{"formula": "zincblende indium(III) arsenide", "sg": "F-43m", "case": "Ga dopant on an In site, neutral point defects, number density 1·10²⁰ cm⁻³", "xc": "HSE06 (partly with r2SCAN force constants) + T-matrix and Boltzmann transport", "remark": "the same calculation in r2SCAN missed its lab check", "mean defect scattering rate of 0.5 THz phonons [ns⁻¹]": 0.018, "mean defect scattering rate of 1 THz phonons [ns⁻¹]": 0.53, "mean defect scattering rate of 1.5 THz phonons [ns⁻¹]": 7.9, "mean defect scattering rate of 2 THz phonons [ns⁻¹]": 40}
{"formula": "diamond cubic elemental silicon", "sg": "Fd-3m", "case": "Sb–vacancy pair, net spin moment: 1 μB for charge 0, 0 μB for charge -1, metastable defect configuration for charge 0", "xc": "HISS", "remark": "the spin is unsure; may be a broken-symmetry spin state; it has rearranged away from the named sites", "mass-weighted atomic displacement between the relaxed 0 and -1 charge states [amu^½ Å]": 9.46, "largest single-atom relaxation between charge states 0 and -1 [Å]": 0.76}
{"formula": "O vacancy near the interface of orthorhombic Hf₀.₅Zr₀.₅O₂(100) on amorphous SiO₂", "case": "2-coordinated site (all Si) in amorphous SiO₂, 1.9 Å away from interface 1", "xc": "r²SCAN", "remark": "one site in one model; the defect moves or rebonds away from this site; a nearby site is lower; a lower state of another sort isn't counted; not converged with the cell's size; the same calculation in HSE06 missed its lab check", "Fermi energy, from the orthorhombic Hf₀.₅Zr₀.₅O₂ VBM, at which charge states +2 and 0 are equally stable [eV]": 1.35}
{"formula": "glassy InGaZnO₄", "case": "O atom (neighbours Ga at 1.89 Å (which has 4 O), Zn at 1.99 Å (4 O), Zn at 2.12 Å (4 O), In at 2.25 Å (4 O); 5.79 Å from the defect) at an O vacancy holding one H (charge 0; as H on metal; the missing O was bonded to 2 In and 1 Ga; nearest metals Ga at 2.1 Å, Ga at 2.3 Å, In at 2.5 Å, In at 2.7 Å and In at 3.4 Å)", "xc": "HSE06 on r2SCAN geometries", "remark": "not checked against measurements; a learned potential made the glass; it may ionize in a larger cell; this form is never the stable one in HSE06", "A_iso(¹⁷O) [MHz]": -166, "¹⁷O hyperfine tensor eigenvalue closest to zero [MHz]": -154, "¹⁷O hyperfine coupling Ayy (intermediate-magnitude principal value) [MHz]": -155, "principal value of A(¹⁷O) with the largest magnitude [MHz]": -190}
{"formula": "thermal ALD process for TaSi₂ with TaI₅ as the first precursor and SiH₃CH₃ as the second reactant on Si-terminated TaSi₂(10-12)", "case": "doses: 10 Pa for 2 s then 100 Pa for 10 s, with 5 s purges", "xc": "a mean-field microkinetic model on RPBE//rev-vdW-DF2 (worse than guessing on published processes)", "remark": "this model missed its lab check; growth from the precursor alone may be false; saturation is unsure, as dense layers rebuild the surface", "ALD window lower temperature limit, 50–400 °C scan [°C]": 350, "atomic layer deposition window, upper temperature (scanned 50–400 °C) [°C]": 350}
{"formula": "solid Zn(C9H12N2)(acac)2 (C9H12N2 has SMILES c1cc(N2CCCC2)ccn1)", "case": "molecular crystal, space group Fdd2, 2 formula units per primitive cell", "xc": "rev-vdW-DF2", "crystal density [g/cc]": 1.479, "smallest unit cell dimension [Å]": 11.087, "middle lattice constant [Å]": 12.176, "length of the longest crystallographic axis [Å]": 27.391}
{"formula": "one Mg atom on a free-standing octahedral (1T) HfSe₂ monolayer missing one Se atom from its upper face", "xc": "HSE06+rVV10 on r2SCAN+rVV10 geometries", "remark": "the same calculation in r2SCAN+rVV10 missed its lab check", "E_ads at the most favorable site, referenced to the isolated atom, positive for binding [eV]": 1.70, "ΔE_min (ref. adatom on pristine sheet) [eV]": -0.62}
{"formula": "reaction Rh(CH3C(O)CC(CH3)O)(acac)2* → Rh(acac)2* + CH3C(O)CC(CH3)O* on Al/Rh-terminated RhAl(110)", "case": "acac: acetylacetonate", "xc": "rev-vdW-DF2", "remark": "this method missed its lab check; the surface itself rearranges; close to its periodic image, so may depend on the cell's size; the barrier may be too low, as DFT didn't follow the whole path; the barrier may be far too high, as the path may not begin at the reactant's lowest pose; the saddle is mainly another motion than the bond's breaking", "activation energy from the adsorbed reactant [eV]": 1.11}
{"formula": "pristine NiAl(110)", "case": "F atom (bonded to C; one of 6 alike) of intact adsorbed hexafluoroacetylacetone (enol), adsorption density 1.08 nm⁻²", "xc": "PBEsol ΔSCF on r2SCAN+rVV10 geometries", "remark": "not checked against measurements", "core-level F 1s binding-energy shift (relative to F bonded to C in gaseous Hhfac, 1.34 Å from its heavy neighbour, after adding the adsorbate-free surface's work function) [eV]": -2.18}
{"formula": "the reaction IrCl(CO)3(g) + 1/6 B2H6(g) → Ir(s) + 1/3 BCl3(g) + 3 CO(g) + 1/2 H2(g)", "xc": "rev-vdW-DF2", "remark": "this method missed its lab check, putting depositions too far uphill", "E_elec(products) − E_elec(reactants) [eV]": 1.47, "free energy of reaction, ΔGr, at 200 °C and a partial pressure of 1 bar for each gas [eV]": -0.42, "free energy of reaction, ΔGr, at 300 °C and a partial pressure of 1 bar for each gas [eV]": -0.76, "free energy of reaction, ΔGr, at 400 °C and a partial pressure of 1 bar for each gas [eV]": -1.11}
{"formula": "gas-phase reaction RhCl(PF3)2 → RhCl(PF3) + PF3", "xc": "PBE0-D3(BJ)", "interatomic distance from rhodium to the phosphorus atom of the leaving ligand in the reactant [Å]": 2.137, "cumulative Wiberg-Mayer bond order of the leaving ligand to the remaining fragment": 0.85, "relaxed bond stiffness (inverse compliance) of the bond being cleaved [N/m]": 255, "sum of Bader atomic charges over the leaving ligand in the reactant [e]": 0.12, "De to unrelaxed fragments [kJ mol⁻¹]": 244}
{"formula": "lone tungsten adatom on a pseudomorphic Pd monolayer film on Ru(0001)", "xc": "r2SCAN+rVV10", "remark": "not checked against measurements; functionals disagree on its spin; the added element's arrangement is assumed", "activation energy for adatom hopping along the easiest direction [eV]": 0.158, "E_exch, barrier for swapping with a top-layer atom [eV]": 0.651}
{"formula": "one Rh atom on free-standing monolayer 1H-MoTe2 with one Mo vacancy", "xc": "rev-vdW-DF2 on r2SCAN+rVV10 geometries", "remark": "not checked against measurements; a trap on the path costs more to leave; leaving the opening costs more", "out-of-plane migration barrier through the layer from the landing site [eV]": 0.55}
{"formula": "amorphous indium gallium zinc oxide with an atomic ratio of In:Ga:Zn = 1:1:2", "case": "O atom (bonded to 2 Ga and 1 Zn; 2.98 Å from the defect) at interstitial H (charge -1; as a hydroxyl; nearest metals Ga at 2.3 Å, Zn at 2.4 Å, Zn at 2.5 Å, Ga at 2.6 Å and In at 2.8 Å)", "xc": "r²SCAN", "remark": "not checked against measurements; a learned potential made the glass; metals trap two of the electrons, and in HSE06 such forms are almost never as stable as charge +1; includes a lasting rearrangement of the glass; without the cell's charged background, about 0.2 eV higher per unit of positive charge; with the core hole its sign may differ", "initial-state contribution to the O 1s binding energy shift from the average over O atoms in the defect-free film [eV]": 0.04, "O 1s BE shift (initial state only, same atom, defective minus pristine) [eV]": 0.19}
{"formula": "gaseous CHFCl2", "case": "name: dichlorofluoromethane", "xc": "r2SCAN-D4//ωB97X-D3(BJ)", "remark": "not checked against measurements", "electron affinity (adiabatic, anion in loosely held pieces) [eV]": 0.90}
{"formula": "TiN(111) capped by 1 ML O in the next-layer N positions, with one in three O bearing H", "case": "bis(cyclopentadienyl)dihydridomolybdenum adsorbed, 0.93 nm² periodic slab model", "xc": "optB88-vdW//r2SCAN+rVV10", "remark": "not checked against measurements", "molecular adsorption energy (negative if bound) [eV]": -1.17}
{"formula": "Nb", "sg": "Im-3m", "case": "O migration by the interstitial mechanism, path: the lowest for long-range travel", "xc": "r²SCAN", "remark": "an unconfirmed saddle; the same calculation in PBEsol missed its lab check", "pressure derivative of the migration barrier, dE_m/dP [Å^3]": 3.1, "strain derivative of the migration barrier for biaxial strain in the (110) plane (tensile positive), minimum over orientations [meV/%]": -33, "rate of change of the diffusion barrier with equibiaxial tensile strain in the (110) plane, highest value over orientations [meV/%]": 19, "lowest (signed) strain coefficient of the migration energy among orientations, under uniaxial tension along [100] [meV/%]": -29, "upper limit over orientations of the slope of hopping barrier versus tensile strain, uniaxial loading along [100] [meV/%]": 27}
{"formula": "antiferroelectric lead zirconium oxide", "case": "Sr dopant on a Pb site, 4h lattice site, first shell of 8 O atoms, mean neighbour separation 2.73 Å", "xc": "r²SCAN", "no. of unpaired electrons for defect charge +1": 1, "no. of unpaired electrons for defect charge 0": 0.0, "no. of unpaired electrons for defect charge -2": 0.0}
{"formula": "Ga_B in free-standing monolayer h-BN", "xc": "HSE06", "remark": "depends on the cell's size; a lower bound, as the guest's own compounds aren't counted; not checked against measurements", "neutral defect formation energy under B-rich conditions, with μ_Ga referenced to solid Ga [eV]": 4.32, "neutral defect formation energy under N-rich conditions, with μ_Ga referenced to solid Ga [eV]": 1.65}
{"formula": "CH₃F/Cu(111)", "xc": "rev-vdW-DF2", "C–H bond distance in the adsorbate [Å]": 1.10, "C–F bond distance in the adsorbate [Å]": 1.41}
{"formula": "amorphous Si₃N₄ with 4.3 NH₂ and 4.3 NH per 100 Å² of surface", "case": "reaction [CH3O3S]* + Mo(CO)6 → [CH3O3S]Mo(CO)5* + CO at a full inhibitor layer of methanesulfonic acid (bound by MeSO3H + NH2* → CH3SO3* + NH3; 3.4 per nm²), less one molecule per cell,, 1.16 nm² periodic slab model", "xc": "rev-vdW-DF2//r2SCAN+rVV10", "remark": "not checked against measurements; its edge-sharing tetrahedra may be unusually reactive; one patch of a glass that a learned potential made; the slab has a lower form", "ETS − E(separated reactants) [eV]": 1.08, "ΔE‡ (from the adsorbed state) [eV]": 1.66, "energy of the adsorbed products relative to the separated reactants [eV]": 0.82, "ΔE, separated reactants → separated products [eV]": 0.82}
{"formula": "gas-phase abstraction Cu(iPr-amd) + Cl → Cu(CH3CH(CH3)NC(CH3)NC(CH3)CH3) + HCl", "case": "iPr-amd: N,N'-diisopropylacetamidinate", "xc": "transition-state theory with Eckart tunneling on ωB97M-V//ωB97X-D3(BJ)", "remark": "not checked against measurements; in ωB97M-V at 300 °C it's limited by collisions, so only an upper bound; overstated, as the saddle lies below the reactants; the pair may be trapped as a complex", "log₁₀ of the rate coefficient in cm³ molecule⁻¹ s⁻¹ at 100 °C in the high-pressure limit": -9.4, "log₁₀ of the rate coefficient in cm³ molecule⁻¹ s⁻¹ at 200 °C in the high-pressure limit": -9.3, "log₁₀ of the rate coefficient in cm³ molecule⁻¹ s⁻¹ at 300 °C in the high-pressure limit": -9.3, "log₁₀ of the rate coefficient in cm³ molecule⁻¹ s⁻¹ at 400 °C in the high-pressure limit": -9.3}
{"formula": "sphalerite-type AlN with Sc occupying 50% of the cation sublattice", "case": "fully relaxed, single Al₂₄Sc₂₄N₄₈ SQS", "xc": "HSE06 on r2SCAN+rVV10 geometries", "remark": "this method missed its lab check", "theoretical energy gap (counting any defect levels) [eV]": 3.90}
{"formula": "interstitial carbon impurity at the Σ3 (111)[1-10] symmetric tilt grain boundary in body-centered cubic molybdenum", "case": "coverage of 1 C per 0.17 nm² of grain boundary, strained in tension perpendicular to the boundary at 0 K without Poisson contraction, 30-site bicrystal supercell with a smallest lateral dimension of 4.5 Å and boundaries separated by 14 Å", "xc": "PBEsol", "remark": "not checked against measurements", "last normal stress before it first gives way [GPa]": 37.3}
{"formula": "amorphous indium gallium zinc oxide with an atomic ratio of In:Ga:Zn = 3:2:1", "case": "O atom (bonded to 2 In and 2 Ga; 3.33 Å from the defect) at interstitial H (charge -1; as a hydroxyl; nearest metals Ga at 2.3 Å, Zn at 2.5 Å, Ga at 2.6 Å, In at 2.8 Å and In at 2.8 Å)", "xc": "HSE06 on r2SCAN geometries", "remark": "such values missed their lab check; a learned potential made the glass; metals trap two of the electrons, and in HSE06 such forms are almost never as stable as charge +1; includes a lasting rearrangement of the glass", "oxygen-17 quadrupolar coupling C_Q [MHz]": -2.65}
{"formula": "densified amorphous SiO2", "case": "one NO molecule, at one cell's bottleneck, in a ring of 8 Si and 8 O atoms, centred 1.68 Å from the nearest atom of the undisturbed glass, closest contact N to O 2.36 Å", "xc": "r2SCAN+rVV10", "remark": "not checked against measurements; the glass is a bond-switching model; the search can miss sites where the gas takes an electron or reacts; a lower path may be missing", "gas permeation barrier, taken as the maximum insertion energy along the easiest path through the glass with respect to the free gas [eV]": 1.32, "bottleneck energy of the easiest diffusion path through the glass, relative to the most stable site [eV]": 1.63, "ZPE correction to the permeation barrier [eV]": 0.06}
{"formula": "pristine MgO(100)", "case": "surface Mg atom (bonded to 5 O, and to N of the adsorbate; 0.3 Å above the adsorbate-free surface's top heavy atom) beside the adsorbed product of the step SiMe3(NMe2) → SiMe3* + NMe2*, adsorption density 0.71 nm⁻²", "xc": "r2SCAN on r2SCAN+rVV10 geometries", "remark": "the product may have lower forms", "Bader effective charge of magnesium in the ground state [e]": 1.67, "Bader charge of Mg with the core hole (hole charge included) [e]": 2.25}
{"formula": "amorphous HfO₂ surface with an OH density of 6.7 nm⁻²", "case": "reaction [C4H7O2]* + HfCp(NMe2)3 → NMe2* + [C4H7O2]Hf(C5H5)(NMe2)2* (HfCp(NMe2)3 = (cyclopentadienyl)tris(dimethylamido)hafnium) at a full inhibitor layer of butanoic acid (bound by nPrCOOH + OH* → C4H7O2* + H2O; 5.0 per nm²), less one molecule per cell,, 1.19 nm² periodic slab model", "xc": "r2SCAN+rVV10", "remark": "not checked against measurements; from a constrained structure, not a true saddle; one patch of a glass that a learned potential made", "ETS − E(separated reactants) [eV]": 3.10, "ΔE‡ (from the adsorbed state) [eV]": 4.08}
{"formula": "2H-tungsten(IV) selenide", "sg": "P6₃/mmc", "case": "P dopant on a Se site neighboring H in an interstitial position, 2H polytype, at the measured lattice, charge 0, C3v symmetry, local vibrational mode: the 2nd highest of 4, a bend or wag of H across its bond to P, 2-fold degenerate", "xc": "r²SCAN", "kinetic energy distribution (KED) fraction for the H atom in the defect": 0.94, "kinetic energy distribution (KED) fraction for the P atom in the defect": 0.06}
{"formula": "CaNi₂Ge₂", "sg": "I4/mmm", "case": "DFT-r2SCAN optimised crystal structure", "xc": "LAK + Boltzmann transport with a constant mean free path", "remark": "not checked against measurements", "three-axis-averaged transverse orbital Δρ/ρ(0) at Bℓ = 100 T nm (ℓ the mean free path) [%]": 1.1, "three-axis-averaged transverse orbital Δρ/ρ(0) at Bℓ = 1000 T nm (ℓ the mean free path) [%]": 33, "three-axis-averaged longitudinal orbital magnetoresistance at Bλ = 100 T·nm [%]": 0.64, "three-axis-averaged longitudinal orbital magnetoresistance at Bλ = 1000 T·nm [%]": 16}
{"formula": "gaseous pentamethylcyclopentadiene (C5Me5H)", "case": "C atom (bonded to 3 C; C-C 1.35 to 1.51 Å; one of 2 alike), free gas-phase molecule", "xc": "r2SCAN ΔSCF on r2SCAN+rVV10 geometries", "C 1s core ionization energy (vacuum-level reference, calibrated using one measured peak) [eV]": 289.22, "C 1s chemical shift referenced to the carbon atom bonded to 4 H in the free CH₄ molecule [eV]": -1.62, "initial-state contribution to the C 1s core-level shift relative to C bonded to 4 H in gas-phase CH₄ [eV]": 0.20, "final-state effect on the C 1s core-electron binding energy shift from C bonded to 4 H in gaseous CH₄ [eV]": -1.82}
{"formula": "unsupported (011) nanosheet comprising 8 cationic layers of orthorhombic Pca21-ZrO₂", "case": "polar along c, each face carrying 3 HF per 38 Å² surface cell", "xc": "r2SCAN+rVV10", "remark": "not checked against measurements", "effective coordination number (ECoN) of cation layer 1 from the positive polar face": 6.2, "effective coordination number (ECoN) of cation layer 2 from the positive polar face": 6.8, "effective coordination number (ECoN) of cation layer 3 from the positive polar face": 6.5, "effective coordination number (ECoN) of cation layer 4 from the positive polar face": 6.5, "effective coordination number (ECoN) of cation layer 5 from the positive polar face": 6.4, "effective coordination number (ECoN) of cation layer 6 from the positive polar face": 6.5}